Simulation summary

Ti₅Si₃ (#193), Fᵢ diffusion | RPBE on rescaled r2SCAN geometries (remark: not checked against measurements) | diffusion barrier along [001] without ZPE correction: 1.57 eV | ZPE-corrected migration barrier in the [001] direction (ZPE from r2SCAN): 1.58 eV